Task: estimate the GGA-PBEsol result for SiO2 (space group P6222).
Answer: lattice constant a 5.080 Å, lattice constant c 5.559 Å, density 2.409 g/cm³, mean distance to the nearest neighbour 1.615 Å, shortest distance from O to its first shell of neighbours 1.615 Å and longest distance from O to its first shell of neighbours 1.615 Å
Experiment gives SiO2 (P6222) a = 5.01, c = 5.446 Å (β-quartz) and a density of 2.53 g/cm³ (β-quartz).